compound & space group & system & functional & remark & result \\
\hline
MgZr₂N₃I & P4/mmm & - & BLYP & - & DOS near EF (about ±0.2 eV) 0.245 states/eV per atom \\
GeHfO₃ & I4/m & at a pressure of 0.5 GPa & PBEsol & doubtful & harmonic mean of the directional hole effective masses 1.481 mₑ \\
TeMoO6 & I4/m & - & PBEsol & - & formation energy -1.4 eV per atom \\
Sr4ScNbSe8 & C2/m & - & PBE & - & ρ_calc 4.521 g/cm3; avg. NN distance rNN 2.739 angstrom; lattice parameter along the a axis 16.51 angstrom; lattice constant b 5.113 angstrom; c 10.24 angstrom; cell angle beta (conventional cell) 107.8 degrees \\
Tl4Ga4S3Se5 & P3m1 & -1% biaxial strain in the (0001) plane & PBE+D3(BJ) & - & volume 26 Å^3/atom \\
VSn₂Se₆ & P3̄m1 & +2.25% [11̄00]/[0001] shear strain & PBE+D3(BJ) & - & net spin moment 0.1 μB/atom \\
Mg4ZrSnO8 & P2/m & +1.5% biaxial strain in the (001) plane & rigid-ion Morse (force field) & - & volume 12 Å^3/atom \\
Ca₂Mg₂OF₆ & Pmmn & under biaxial strain of +2% in the (001) plane, other dimensions fixed & MACE-MPA-0 (machine-learned potential) & - & strain energy per atom 5.070 meV/atom; mean biaxial stress (tension positive) 2.949 GPa \\